Simulation summary

Q: What does GGA-PBE give for the point defect Ir_Co (8-fold site) in Fe₃Co₅Pt₂ (P4/mmm) (1 in 20)?
A: The electronic density of states near the Fermi level (within about 0.4 eV) is 0.860 states/eV per atom, the DOS spin polarization near E_F is -53.66 %, the net spin magnetisation per cell is 71.34 μ_B and the highest spin moment of any atom is 2.814 μ_B.

Q: What does r2SCAN+SOC give for the point defect In_Al (site 1 of 2) in D022 VAl₃ (1 in 27)?
A: The electronic density of states near the Fermi level (within about 0.4 eV) is 0.210 states/eV per atom.

Q: What does MS2 give for Si substituting for Al in GaAl2As3 (Immm) (25% Si)?
A: The electronic density of states near the Fermi level (within about 0.4 eV) is 0.368 states/eV per atom.

Q: What does GGA-PBEsol give for the neutral point defect Co_Fe in quaternary Heusler VFeCoAl (F4̄3m) (32-atom cell)?
A: The electronic density of states near the Fermi level (within about 0.4 eV) is 0.861 states/eV per atom, the DOS spin polarization near E_F is 42.08 %, the net spin magnetisation per cell is 8.488 μ_B and the highest spin moment of any atom is 0.866 μ_B.

Q: What does r²SCAN give for the neutral point defect Nb_Ti in TiNb₂TaC₄ (P2/m) (32-atom cell)?
A: The electronic density of states near the Fermi level (within about 0.4 eV) is 0.326 states/eV per atom.

Task: estimate the GGA-PBE result for a 2D sheet of PdNb₂Se₃S₃.
Answer: electronic density of states near the Fermi level (within about 0.4 eV) 0.191 states/eV per atom and alloy formation energy referenced to the corresponding PdNb₂S₆ and PdNb₂Se₆ sheets -2.788 meV atom⁻¹

Q: What does WC give for D019 NbCo₃ (remark: doubtful: the average over energy may be far from the value at the Fermi level itself, and can even change the other way)?
A: The electronic density of states near the Fermi level (within about 0.4 eV) is 1.116 states/eV per atom.

Task: estimate the GGA-PBEsol result for Hf3ZrN4 (Pm-3m).
Answer: electronic density of states near the Fermi level (within about 0.4 eV) 0.305 states/eV per atom, Voigt–Reuss–Hill shear modulus 168.0 GPa, polycrystalline Young's modulus (Hill) 420.5 GPa, highest Γ-point phonon frequency of the simulation cell 528.2 cm^-1, mixing energy relative to HfN and ZrN in the Fm3̄m structure 0.359 meV atom⁻¹ and ν_H 0.251

Task: estimate the PBE+D3(BJ) result for the point defect Nb_Sn in TiSnS₄ (P2/m) (1 in 4).
Answer: electronic density of states near the Fermi level (within about 0.4 eV) 0.239 states/eV per atom

Q: What does r²SCAN give for Zn substituting for Co in Co2Cu (P-3m1) (1 in 18)?
A: The electronic density of states near the Fermi level (within about 0.4 eV) is 0.666 states/eV per atom, the DOS spin polarization near E_F is -60.12 %, the net spin magnetisation per cell is 29.6 μ_B and the highest spin moment of any atom is 1.812 μ_B.

Task: estimate the rev-vdW-DF2 result for WMoSi₄ (Cmme).
Answer: electronic density of states near the Fermi level (within about 0.4 eV) 0.122 states/eV per atom

Q: What does r²SCAN give for the neutral point defect Cᵢ in FeB-type TiSi (32-atom cell)?
A: The electronic density of states near the Fermi level (within about 0.4 eV) is 0.412 states/eV per atom.

Task: estimate the PBE+D3(BJ) result for the neutral point defect S_Se in ZrTiS₂Se₂ (P3̄m1) (24-atom cell).
Answer: electronic density of states near the Fermi level (within about 0.4 eV) 0.187 states/eV per atom

Q: What does r²SCAN give for S substituting for Se (next to 2 Sc and 2 Zr) in Sc2ZrAs2Se2 (Pmmm) (1 in 8)?
A: The electronic density of states near the Fermi level (within about 0.4 eV) is 0.325 states/eV per atom.

Task: estimate the DFT-LDA result for In4AsN2Sb (Pmm2).
Answer: electronic density of states near the Fermi level (within about 0.4 eV) 0.243 states/eV per atom

Q: What does GGA-PBEsol give for δ-Al₃Ni₂ (P3̄m1)?
A: The electronic density of states near the Fermi level (within about 0.4 eV) is 0.276 states/eV per atom.

Q: What does GGA-PBEsol give for the point defect Zn_Si (site 1 of 2) in Pt₆TiSi₂ (P3) (1 in 6)?
A: The electronic density of states near the Fermi level (within about 0.4 eV) is 0.254 states/eV per atom.

Q: What does r²SCAN give for the point defect Co_Cu in NiCu (P6̄m2) (12.5% Co)?
A: The electronic density of states near the Fermi level (within about 0.4 eV) is 0.872 states/eV per atom, the DOS spin polarization near E_F is -57.36 %, the net spin magnetisation per cell is 5.493 μ_B and the highest spin moment of any atom is 1.970 μ_B.

Q: What does TPSS give for the neutral point defect V_Sn (next to 4 Al, 1 Ga and 4 Mn) in Mn₂GaAlSn₂ (P4mm) (24-atom cell)?
A: The electronic density of states near the Fermi level (within about 0.4 eV) is 0.645 states/eV per atom, the DOS spin polarization near E_F is -21.93 %, the net spin magnetisation per cell is 22.96 μ_B and the highest spin moment of any atom is 3.006 μ_B.

Q: What does r²SCAN give for Pd substituting for Rh in Li4RhH4 (I4/m) (1 in 4)?
A: The electronic density of states near the Fermi level (within about 0.4 eV) is 0.114 states/eV per atom.

Q: What does rSCAN give for the point defect P_N in osbornite (TiN) (1 in 16)?
A: The electronic density of states near the Fermi level (within about 0.4 eV) is 0.416 states/eV per atom.

Q: What does GGA-PBE give for the point defect B_N (next to 3 Mo and 3 Ti) in TiMo₃N₄ (P3̄m1) (under +2% of biaxial strain in the (0001) plane, 25% B)?
A: The electronic density of states near the Fermi level (within about 0.4 eV) is 0.482 states/eV per atom.

Q: What does GGA-PBE give for Ru substituting for Fe in Fe (I4/mmm) (1 in 32)?
A: The electronic density of states near the Fermi level (within about 0.4 eV) is 1.281 states/eV per atom, the DOS spin polarization near E_F is 0.03 %, the net spin magnetisation per cell is 0.738 μ_B and the highest spin moment of any atom is 1.816 μ_B.

Task: estimate the GGA-PBEsol result for the neutral point defect Geᵢ in Pt₂GeSi (Pmc2₁) (32-atom cell).
Answer: electronic density of states near the Fermi level (within about 0.4 eV) 0.282 states/eV per atom

Q: What does DFT-LDA give for a neutral Ge vacancy in CaAl2CGe (P3m1) (30-atom cell)?
A: The electronic density of states near the Fermi level (within about 0.4 eV) is 0.268 states/eV per atom.

Task: estimate the GGA-PBEsol result for MoSiC₂ (P3m1).
Answer: electronic density of states near the Fermi level (within about 0.4 eV) 0.480 states/eV per atom

Task: estimate the optB86b-vdW result for Mo₃ReTe₈ (Pmm2).
Answer: electronic density of states near the Fermi level (within about 0.4 eV) 0.239 states/eV per atom

Task: estimate the rev-vdW-DF2 result for a neutral C vacancy (next to 2 Ta and 4 V) in Ta2VC3 (I4/mmm) (30-atom cell).
Answer: electronic density of states near the Fermi level (within about 0.4 eV) 0.422 states/eV per atom

Q: What does GGA-PBE give for the neutral point defect V_C in Nb₃CN₂ (Amm2) (30-atom cell)?
A: The electronic density of states near the Fermi level (within about 0.4 eV) is 0.358 states/eV per atom.

Q: What does r²SCAN give for TaWN2 (Pmc21)?
A: The electronic density of states near the Fermi level (within about 0.4 eV) is 0.382 states/eV per atom.

Task: estimate the PBE+D3 result for Br substituting for S (site 2 of 2) in In2S2Se (Cc) (25% Br) (remark: doubtful).
Answer: electronic density of states near the Fermi level (within about 0.4 eV) 0.315 states/eV per atom

Q: What does DFT-LDA give for CsCl-type LaZn (Pm-3m)?
A: The electronic density of states near the Fermi level (within about 0.4 eV) is 0.987 states/eV per atom.